With HSE06 on r2SCAN geometries, we obtain for a Zn atom (bonded to 4 O; 3.35 Å from the defect) at interstitial H (charge -1; as a hydroxyl; nearest metals Zn at 2.5 Å, Ga at 2.6 Å, Zn at 2.6 Å, Ga at 2.8 Å and In at 2.8 Å) in a-InGaZnO$_{4}$ obtained at a quenching rate of 270 K ps⁻¹ (remark: such values missed their lab check; a learned potential made the glass; it may ionize in a larger cell; metals trap two of the electrons, and in HSE06 such forms are almost never as stable as charge +1) a C_Q (e²qQ/h) of ⁶⁷Zn of 19.5 MHz.